{"formula": "bare TiN(100) surface", "case": "reaction [C5H7O2]* + TiCl4 → Cl* + [C5H7O2]TiCl3* at a full inhibitor layer of acetylacetone (enol) (bound by Hacac → C5H7O2* + ½ H2; 3.4 per nm²), 1.78 nm² cell, gas at 10 Pa", "xc": "transition-state theory on optB88-vdW//r2SCAN+rVV10", "remark": "not checked against measurements; from a constrained structure, not a true saddle; the adsorbed precursor is ionized, so this holds only at about one per cell; the top may be a constrained point on the way into the layer; with estimated vibrations", "Arrhenius activation energy of the surface reaction starting from the adsorbed state at 250 °C [eV]": 1.94, "base-10 logarithm of the unimolecular rate constant from the adsorbed state in s⁻¹ at 250 °C": -7.2, "log10 of the gross forward rate per site in s⁻¹ at 250 °C, not corrected for the reverse reaction": -10.8}
{"formula": "bare Cu(111)", "case": "reaction SiH2(NEt2)2 → SiH(NEt2)2* + H* (SiH2(NEt2)2 = bis(diethylamino)silane), 1.48 nm² cell, gas at 10 Pa", "xc": "transition-state theory on rev-vdW-DF2//r2SCAN+rVV10", "remark": "this method missed its lab check on sticking probabilities", "Arrhenius activation energy of the surface reaction starting from the adsorbed state at 250 °C [eV]": 0.06, "base-10 logarithm of the unimolecular rate constant from the adsorbed state in s⁻¹ at 250 °C": 12.8, "log10 kr (reverse reaction, kr in s⁻¹) at 250 °C": 9.7, "log10 of the reactive uptake coefficient at 250 °C": 0.0}